Experimentally, CrB2 (P6/mmm) has a Debye temperature of 690 K (calorimetric, corrected for antiferromagnetic magnon contribution, low-temperature heat capacity). We ran r²SCAN on CrB2 (chromium diboride) in P6_3/mmc, No. 194 (remark: metallic, and in good metals electrons carry most of the heat) and found that its Pugh's ratio B/G is 1.13, its longitudinal wave velocity is 10.9 km s⁻¹, its transverse sound velocity is 6.92 km s⁻¹, its average speed of sound is 7.61 km s⁻¹, its Debye temperature TD is 1144 K and its lower limit of lattice thermal conductivity is 3.5 W m-1 K-1.
When CuScAs2O7 in C2, No. 5 is calculated with r²SCAN, the Pugh's ratio B/G is 3.01, the longitudinal wave velocity is 6.11 km s⁻¹, the transverse sound velocity is 2.93 km s⁻¹, the average speed of sound is 3.29 km s⁻¹, the Debye temperature TD is 421 K and the lower limit of lattice thermal conductivity is 1.2 W m-1 K-1.
When the La-Y-Pd-Al compound LaY2Pd2Al7 in R-3m, No. 166 is calculated with r²SCAN (remark: metallic, and in good metals electrons carry most of the heat), the Pugh's ratio B/G is 1.50, the longitudinal wave velocity is 5.96 km s⁻¹, the transverse sound velocity is 3.54 km s⁻¹, the average speed of sound is 3.92 km s⁻¹, the Debye temperature TD is 435 K and the lower limit of lattice thermal conductivity is 1.0 W m-1 K-1.
We ran r²SCAN on the silver manganese iridium oxide AgMnIrO6 in P-31c, No. 163 (remark: metallic, and in good metals electrons carry most of the heat) and found that its Pugh's ratio B/G is 3.11, its longitudinal wave velocity is 4.57 km s⁻¹, its transverse sound velocity is 2.17 km s⁻¹, its average speed of sound is 2.44 km s⁻¹, its Debye temperature TD is 323 K and its lower limit of lattice thermal conductivity is 0.98 W m-1 K-1.
When the yttrium gold silicide Y3Au2Si4 in C2/m, No. 12 is calculated with r²SCAN (remark: metallic, and in good metals electrons carry most of the heat), the Pugh's ratio B/G is 1.70, the longitudinal wave velocity is 5.21 km s⁻¹, the transverse sound velocity is 2.99 km s⁻¹, the average speed of sound is 3.32 km s⁻¹, the Debye temperature TD is 363 K and the lower limit of lattice thermal conductivity is 0.84 W m-1 K-1.
When the Nb-Ru-Pd-Pt compound NbRuPdPt in Pmmm, No. 47 is calculated with r²SCAN (remark: metallic, and in good metals electrons carry most of the heat), the Pugh's ratio B/G is 2.00, the longitudinal wave velocity is 5.67 km s⁻¹, the transverse sound velocity is 3.10 km s⁻¹, the average speed of sound is 3.46 km s⁻¹, the Debye temperature TD is 417 K and the lower limit of lattice thermal conductivity is 1.1 W m-1 K-1.
We ran r²SCAN on the Ba-Pd-Cu compound Ba4Pd3Cu in Pmm2, No. 25 (remark: metallic, and in good metals electrons carry most of the heat) and found that its Pugh's ratio B/G is 2.13, its longitudinal wave velocity is 2.76 km s⁻¹, its transverse sound velocity is 1.48 km s⁻¹, its average speed of sound is 1.65 km s⁻¹, its Debye temperature TD is 157 K and its lower limit of lattice thermal conductivity is 0.32 W m-1 K-1.
When the copper zinc phosphide CuZnP in R3m, No. 160 is calculated with r²SCAN, the Pugh's ratio B/G is 3.12, the longitudinal wave velocity is 4.83 km s⁻¹, the transverse sound velocity is 2.29 km s⁻¹, the average speed of sound is 2.57 km s⁻¹, the Debye temperature TD is 304 K and the lower limit of lattice thermal conductivity is 0.82 W m-1 K-1.
We ran r²SCAN+rVV10 on the cesium aluminum antimonide Cs6AlSb3 in P2_1/m, No. 11 and found that its Pugh's ratio B/G is 1.66, its longitudinal wave velocity is 2.46 km s⁻¹, its transverse sound velocity is 1.42 km s⁻¹, its average speed of sound is 1.58 km s⁻¹, its Debye temperature TD is 134 K and its lower limit of lattice thermal conductivity is 0.24 W m-1 K-1.
We ran r²SCAN+rVV10 on C2H4Li2N2O6S in P2_1/c, No. 14 and found that its Pugh's ratio B/G is 2.37, its longitudinal wave velocity is 5.53 km s⁻¹, its transverse sound velocity is 2.87 km s⁻¹, its average speed of sound is 3.22 km s⁻¹, its Debye temperature TD is 454 K and its lower limit of lattice thermal conductivity is 1.4 W m-1 K-1.
Experimentally, ZnS (phase not stated) has a Debye temperature of 325 K (high-temperature limit). Experimentally, ZnS (sphalerite, F-43m) has a longitudinal speed of sound of 5.38 km/s (isotropic polycrystal average) and a transverse speed of sound of 2.56 km/s. When ZnS (zinc sulphide) in P3m1, No. 156 is calculated with r²SCAN, the Pugh's ratio B/G is 2.20, the longitudinal wave velocity is 5.52 km s⁻¹, the transverse sound velocity is 2.94 km s⁻¹, the average speed of sound is 3.28 km s⁻¹, the Debye temperature TD is 362 K and the lower limit of lattice thermal conductivity is 0.87 W m-1 K-1.
We ran r²SCAN on the palladium copper arsenide Pd6CuAs in I4/mmm, No. 139 (remark: metallic, and in good metals electrons carry most of the heat) and found that its Pugh's ratio B/G is 4.08, its longitudinal wave velocity is 4.54 km s⁻¹, its transverse sound velocity is 1.95 km s⁻¹, its average speed of sound is 2.21 km s⁻¹, its Debye temperature TD is 270 K and its lower limit of lattice thermal conductivity is 0.79 W m-1 K-1.
When the Sr-Ni-In compound SrNi4In2 in I4/mcm, No. 140 is calculated with r²SCAN (remark: metallic, and in good metals electrons carry most of the heat), the Pugh's ratio B/G is 2.53, the longitudinal wave velocity is 4.20 km s⁻¹, the transverse sound velocity is 2.14 km s⁻¹, the average speed of sound is 2.40 km s⁻¹, the Debye temperature TD is 275 K and the lower limit of lattice thermal conductivity is 0.70 W m-1 K-1.
When the Ba-Au-Al compound BaAu3Al4 in P4/mmm, No. 123 is calculated with r²SCAN (remark: metallic, and in good metals electrons carry most of the heat), the Pugh's ratio B/G is 2.22, the longitudinal wave velocity is 3.83 km s⁻¹, the transverse sound velocity is 2.03 km s⁻¹, the average speed of sound is 2.27 km s⁻¹, the Debye temperature TD is 245 K and the lower limit of lattice thermal conductivity is 0.58 W m-1 K-1.
We ran r²SCAN+U on the strontium manganese oxide Sr4Mn3O10 in Cmce, No. 64 and found that its Pugh's ratio B/G is 1.91, its longitudinal wave velocity is 6.14 km s⁻¹, its transverse sound velocity is 3.41 km s⁻¹, its average speed of sound is 3.80 km s⁻¹, its Debye temperature TD is 486 K and its lower limit of lattice thermal conductivity is 1.3 W m-1 K-1.
When the Ti-Co-Ni compound Ti4CoNi in P4/mmm, No. 123 is calculated with r²SCAN (remark: metallic, and in good metals electrons carry most of the heat), the Pugh's ratio B/G is 2.04, the longitudinal wave velocity is 6.38 km s⁻¹, the transverse sound velocity is 3.48 km s⁻¹, the average speed of sound is 3.88 km s⁻¹, the Debye temperature TD is 474 K and the lower limit of lattice thermal conductivity is 1.3 W m-1 K-1.